First-principles data

r2SCAN run on Σ = 5 (210) symmetric tilt boundary about [001] in fcc copper decorated with substitutional tantalum, one Ta atom per 0.14 nm² of GB area, tension normal to the GB at 0 K, lateral lattice parameters fixed, 30-site bicrystal, minimum width 3.6 Å, GB spacing 12 Å, strain relative to the length of the clean bicrystal finished: d_Cu–Cu, most-stretched bond, at σ_max = 3.40 Å, largest inscribed-sphere radius at maximum stress, to the nearest nucleus = 2.3 Å, maximum relative lateral slip of neighbor atoms at the stress maximum = 0.1 Å